## Ta3HgSrTl3O14 [R-3m, rhombohedral]
r2SCAN+rVV10 results
bulk modulus K: 160 GPa

## VAl2O4 [Imma, orthorhombic]
r2SCAN+U results
bulk modulus K: 212 GPa

## K8OsTa7O23N [P4mm]
r2SCAN results
bulk modulus K: 180 GPa

## AuSr2O3 [C2/m, monoclinic]
r2SCAN results
bulk modulus K: 89 GPa

## WTi3C4 [P63/mmc, hexagonal]
r2SCAN results
bulk modulus K: 297 GPa

## HgCd4Te5 [R3m]
r2SCAN+rVV10 results
bulk modulus K: 43 GPa

## PoO4Te [C2/c, monoclinic]
r2SCAN+rVV10 results
bulk modulus K: 49 GPa

## NbOsSi [Pnma]
r2SCAN results
bulk modulus K: 263 GPa

## Sc4SeS4 [I4/m, tetragonal]
r2SCAN results
bulk modulus K: 83 GPa

## GaRh2Sc [Fm-3m, cubic]
r2SCAN results
bulk modulus K: 182 GPa

## Ni3CoSb4 [Pmma, orthorhombic]
r2SCAN results
bulk modulus K: 118 GPa

## AlHf3N [Cmcm, orthorhombic]
r2SCAN results
bulk modulus K: 163 GPa
lab value: AlHf3N (phase not stated): bulk modulus 149 GPa (ceramic)